Calculated properties

## Mg2Al2B6O (R-3m), (10-17) surface
r2SCAN results
surface energy σ: 2.08 J/m^2

## orthorhombic Li10Au3Zn4GaAl2As10(151) (C222)
r2SCAN results
remark: may be polar
surface energy σ: 0.52 J/m^2

## Mg3Pd6Sn (P4/mmm), (113) surface
PBEsol results
surface energy σ: 1.46 J/m^2

## orthorhombic Cu2CdSiS4(110) (Pmc21)
r2SCAN results
surface energy σ: 0.46 J/m^2

## cubic Nb6AlSb(221) (Pm-3)
PBEsol results
surface energy σ: 2.18 J/m^2

## cubic Ca3AlN(211) (Pm-3m)
r2SCAN results
surface energy σ: 0.71 J/m^2

## 4H-AlN(21-30)
r2SCAN results
surface energy σ: 2.63 J/m^2

## trigonal Te4S(10-11) (P3221)
r2SCAN+rVV10 results
surface energy σ: 0.30 J/m^2

## trigonal KHg2AlTe4(10-12) (P3121)
r2SCAN results
surface energy σ: 0.21 J/m^2

## triclinic BaGa3AlThN6(1-10) (P1)
PBEsol results
remark: may be polar
surface energy σ: 1.20 J/m^2

## Li2Mn2N3 (C2/m), (20-1) surface
r2SCAN results
surface energy σ: 0.63 J/m^2

## cubic Ra2CaWO6(111) (Fm-3m)
r2SCAN+U results
surface energy σ: 1.14 J/m^2